Computed values

Calculations on Fe on Si's site in diamond cubic Si [Fd-3m] (charge 0, spin 2, about Cs symmetry, nucleus: Si with 3 Si at 2.34 to 2.35 Å and 1 Fe at 2.39 Å, 2.39 Å from the atom with the most spin) with r2SCAN on HSE06 geometries yield a net unpaired spin inside the atomic Voronoi polyhedron of 0.134 electrons.
With HSE06 hybrid DFT, we obtain for N on C's site next to interstitial F in 4H-SiC [P63mc] (4H polytype, charge +1, spin 1/2, on the quasi-cubic site of C, about Cs symmetry, nucleus: Si with 1 N at 1.79 Å and 3 C at 1.86 to 1.88 Å, 1.79 Å from the atom with the most spin, mean of 2 alike) (remark: this charge is never the stable one) a net unpaired spin inside the atomic Voronoi polyhedron of -0.001 electrons, an integrated s spin density inside the atomic PAW sphere of -0.002 electrons, a net p-electron spin within the atom's projector augmented-wave sphere of -0.008 electrons and a d-projected spin magnetization within the atom's PAW sphere of 0.007 electrons.